Simulation summary

r2SCAN+rVV10 predicts that one N$_{2}$ molecule on free-standing monolayer 1H-MoS$_{2}$ with a hole of one ring (three Mo and three S columns) (chemisorbed) (remark: one such state, which may not be the lowest) has a distance of its centre of mass from the sheet's mid-plane of 0.53 Å, a lateral distance of its centre of mass from the defect's centre of 1.03 Å, an acute angle between the molecule's axis and the sheet's normal of 86 degrees, a Bader charge of the molecule of -0.21 e, a shortest distance from the molecule's N to the sheet's Mo of 2.13 Å and a N-N bond length in the molecule of 1.112 Å.